SiGe (P63/mmc) by PBE (remark: doubtful: it includes the strain energy of another functional's geometry) => energy relative to the I-4m2 structure 330.3 meV/atom